Simulation summary

At the PBE level, Fe3Co2Ni in P4/mmm shows a bulk modulus B of 181 GPa.
According to PET-MAD-S 1.6 (machine-learned potential), HfTi2N3 in P-3m1 has a bulk modulus B of 235 GPa.
At the PBEsol level, RuPd in P4/mmm shows a bulk modulus B of 273 GPa.
At the MACE-MPA-0 (machine-learned potential) level, TaMnFe4 in P63mc shows a bulk modulus B of 140 GPa.
At the PBEsol level, AsP2N5 in Cm shows a bulk modulus B of 110 GPa.
At the PET-OMat-S (machine-learned potential) level, AuCuSb2 in P-3m1 shows a bulk modulus B of 77 GPa.
At the PBEsol level, ordered Mg0.25Cd0.75O in Pm-3m shows a bulk modulus B of 148 GPa.
According to MACE-MPA-0 (machine-learned potential), RbSn4P3O12 in F-43c has a bulk modulus B of 21 GPa.
At the PBEsol level, ordered Al0.75In0.25N in P-43m shows a bulk modulus B of 183 GPa.
According to PET-OMat-S (machine-learned potential), IrCoNiAl3 in P4mm has a bulk modulus B of 183 GPa.
According to PET-OMAD-S (machine-learned potential), Ti6TaNbSi8 in Cmmm has a bulk modulus B of 141 GPa.
According to GFN1-xTB (tight binding), ordered AlAs0.75P0.25 in P-43m has a bulk modulus B of 68 GPa.
At the SevenNet-0 (machine-learned potential) level, FeCo3 in P2/m shows a bulk modulus B of 98 GPa.
According to EAM (force field), CoPdNi in I4mm has a bulk modulus B of 164 GPa.
At the PBE level, NaLiH4O2Cl2 in Cmcm shows a bulk modulus B of 21 GPa.
According to PBEsol, Ta2WMo2 in I4mm has a bulk modulus B of 263 GPa.
At the PBE level, CsK5Cl6 in C2/m shows a bulk modulus B of 16 GPa.
At the SevenNet-0 (machine-learned potential) level, Na5CuSb2 in R-3m shows a bulk modulus B of 20 GPa.
At the PBEsol level, SnSiGe2 in P-4m2 shows a bulk modulus B of 65 GPa.
At the rigid-ion Morse (force field) level, Mg4SnSiO8 in F-43m shows a bulk modulus B of 149 GPa.
According to EAM (force field), PdPtCu6 in Fm-3m has a bulk modulus B of 129 GPa.
At the LDA level, Ti4CN3 in Pm-3m shows a bulk modulus B of 318 GPa.
According to PBEsol, YPtZn in I4mm has a bulk modulus B of 113 GPa.
At the MACE-MPA-0+D3(BJ) (machine-learned potential) level, KNaTa2O6 in R3 shows a bulk modulus B of 74 GPa.